Mg2CoAl3 (space group P63/mmc) / EAM (force field) / G<sub>VRH</sub>: 28.65 GPa / E<sub>Hill</sub>: 77.43 GPa / second-order elastic constant C<sub>11</sub>: 122.0 GPa / second-order elastic constant C<sub>12</sub>: 64.57 GPa / second-order elastic constant C<sub>13</sub>: 71.05 GPa / second-order elastic constant C<sub>33</sub>: 124.1 GPa
trigonal InAl<sub>2</sub>BSb<sub>4</sub> (space group P3m1, no. 156) / DFT-PBEsol (remark: without LO-TO splitting) / highest phonon wavenumber at q = 0 (without LO–TO splitting): 521 cm-1
monoclinic FePtNi<sub>10</sub> (space group C2/m, no. 12) / optB86b-vdW / N(E) within ~0.4 eV of E<sub>F</sub>: 1.315 states/eV per atom / degree of spin polarisation around E<sub>F</sub>: -56.74 % / maximum atom-resolved spin moment: 2.894 μ_B
tetragonal MgScAu<sub>2</sub> (space group P4/mmm, no. 123) / DFT-PBEsol / intraband plasma frequency ω<sub>p</sub> (E ∥ c): 6.811 eV / direction-averaged resistivity scaling figure of merit (ρ<sub>0λ</sub>): 9.514 10⁻¹⁶ Ω m² / product of resistivity and electron mean free path in the ab plane: 10.55 10⁻¹⁶ Ω m² / ρλ along the c-axis: 7.947 10⁻¹⁶ Ω m² / ΔE relative to Fm-3m: 30.29 meV per atom / Voigt-Reuss-Hill Poisson ratio ν<sub>VRH</sub>: 0.337
orthorhombic Ba<sub>3</sub>SiO (space group Imma, no. 74), 6 GPa / DFT-HSE06 / computed minimum direct band gap: 0.220 eV
rhombohedral La<sub>2</sub>PSe (space group R-3m, no. 166) / vdW-DF3-opt1 (remark: doubtful: it includes the strain energy of another functional's geometry) / ΔH<sub>f</sub>: -1.9 eV/atom
hexagonal Zr<sub>6</sub>CuP<sub>2</sub> (space group P-62m, no. 189) / PET-OMat-S (machine-learned potential) / second-order elastic constant C<sub>44</sub>: 67.02 GPa / Voigt-Reuss-Hill Poisson ratio ν<sub>VRH</sub>: 0.306 / v<sub>L</sub> (polycrystal): 5.497 km/s / aggregate shear-wave velocity V<sub>S</sub>: 2.907 km/s / Debye temperature (elastic): 363.1 K
hexagonal HfNb<sub>2</sub>N<sub>3</sub> (space group P-6m2, no. 187) / PET-MAD-S 1.6 (machine-learned potential) / second-order elastic constant C<sub>44</sub>: 169.1 GPa / Voigt-Reuss-Hill Poisson ratio ν<sub>VRH</sub>: 0.204 / v<sub>L</sub> (polycrystal): 6.904 km/s / aggregate shear-wave velocity V<sub>S</sub>: 4.210 km/s / Debye temperature (elastic): 623.7 K
rhombohedral Ba<sub>2</sub>LaNbO<sub>6</sub> (space group R-3, no. 148) / DFT-HSE06 / computed band gap: 4.7 eV
trigonal SnMoS<sub>3</sub>Te (space group P3m1, no. 156), 4 GPa / rVV10 (remark: doubtful) / N(E) within ~0.2 eV of E<sub>F</sub>: 0.449 states/eV per atom
trigonal MgZn<sub>5</sub>Se<sub>4</sub>Te<sub>2</sub> (space group P3m1, no. 156) / DFT-PBEsol / computed minimum direct band gap: 0.620 eV
hexagonal PtAl<sub>6</sub>Ge<sub>2</sub> (space group P-62m, no. 189) / PET-OMAD-S (machine-learned potential) / incompressibility: 92 GPa
Sr2NiZnN (space group P4/mmm) / vdW-DF3-opt2 / N(E) within ~0.2 eV of E<sub>F</sub>: 0.702 states/eV per atom
monoclinic Ca<sub>2</sub>TeBr<sub>2</sub> (space group C2/m, no. 12) / LDA (VWN) / computed band gap: 2.4 eV
Al4SbP3 (space group P21) / GFN1-xTB (tight binding) / atomic volume: 20 Å³/atom
ZrF4 (space group Fdd2) / DFT-PBEsol (remark: without LO-TO splitting) / highest phonon wavenumber at q = 0 (without LO–TO splitting): 657 cm-1